Cd1 Hg1 S1 Te1 (R3m, rhombohedral), +2% biaxial strain in (0001), no Poisson relaxation by SG4 (remark: without LO-TO splitting) => top optical phonon 247 cm-1